bare TiN(100), reaction MoCl5 → MoCl4* + Cl* at a full inhibitor layer of benzoic acid (bound by PhCOOH → C7H5O2* + ½ H2; 5.6 per nm²), less one molecule per cell,, 1.78 nm² cell, gas at 10 Pa by transition-state theory on r2SCAN+rVV10 (remark: not checked against measurements; each molecule is taken to wait as the bound ion; from a constrained structure, not a true saddle; the adsorbed precursor is ionized, so this holds only at about one per cell; the top may be a constrained point on the way into the layer; with estimated vibrations) -> log10 of the net rate per site in s⁻¹ at 250 °C, ignoring competing reactions -18.8, log10 of the net rate per site in s⁻¹ at 400 °C, ignoring competing reactions -12.1, log10 of the net rate per site in s⁻¹ at 550 °C, ignoring competing reactions -8.9
disordered RuO2 layer on Ru(0001), with 3.8 OH per nm² (a model of ruthenium's native oxide), reaction O-H* + Hf(NMe2)4 → O-Hf(NMe2)3* + HNMe2 (Hf(NMe2)4 = tetrakis(dimethylamido)hafnium) at a full inhibitor layer of bis(dimethylamino)dimethylsilane (bound by SiMe2(NMe2)2 + H* → SiC4H12N* + C2H7N; 1.9 per nm²), 1.57 nm² cell, gas at 10 Pa by transition-state theory on r2SCAN+rVV10 (remark: not checked against measurements; from a constrained structure, not a true saddle; one patch of a glass that a learned potential made; the top may be a constrained point on the way into the layer; with estimated vibrations) -> log10 of the net rate per site in s⁻¹ at 150 °C, ignoring competing reactions -1.8, log10 of the net rate per site in s⁻¹ at 250 °C, ignoring competing reactions -2.5, log10 of the net rate per site in s⁻¹ at 350 °C, ignoring competing reactions -2.9